{"formula": "monoclinic ReSnTe6Ti", "sg": "#8", "xc": "r2SCAN", "remark": "doubtful: it includes the strain energy of another functional's geometry", "ΔEf [eV per atom]": -0.3}
{"formula": "rhombohedral GeHfO6Zn2", "sg": "#146", "xc": "PBE", "ΔEf [eV per atom]": -2.1}
{"formula": "trigonal Al2B3GaSb6", "sg": "#156", "xc": "PBEsol", "ΔEf [eV per atom]": 0.3}
{"formula": "tetragonal Al2TiW", "sg": "#123", "xc": "PBE", "ΔEf [eV per atom]": -0.1}
{"formula": "tetragonal C4Si3Ti", "sg": "#115", "xc": "PBE", "remark": "doubtful: it includes the strain energy of another functional's geometry", "ΔEf [eV per atom]": -0.1}
{"formula": "anatase-type O2Zr", "sg": "#141", "xc": "PBEsol", "remark": "doubtful: it includes the strain energy of another functional's geometry", "ΔEf [eV per atom]": -3.5, "experiment": "O2Zr (phase not stated): formation enthalpy = -1090 kJ/mol, or -3.78 eV/atom (298 K)"}
{"formula": "tetragonal SSe2Sn3", "sg": "#139", "xc": "PBEsol", "ΔEf [eV per atom]": -0.4}
{"formula": "orthorhombic Cl8NbSb", "sg": "#65", "xc": "PBE", "remark": "doubtful: it includes the strain energy of another functional's geometry", "ΔEf [eV per atom]": -1.0}